According to rev-vdW-DF2, Ta(NH3)I adsorbed on the N-terminated (10-11) surface of ε-TaN has a shortest interfacial Ta–N bond, adsorbate Ta to surface N of 2.04 angstrom, a nearest-neighbor distance from adsorbate Ta to surface Ta of 2.83 angstrom, a shortest interfacial I–Ta bond, adsorbate I to surface Ta of 3.16 angstrom, a d(Ta–I) in the adsorbate of 2.77 angstrom, a d(Ta–N) in the adsorbate of 2.31 angstrom and a d(N–H) in the adsorbate of 1.03 angstrom.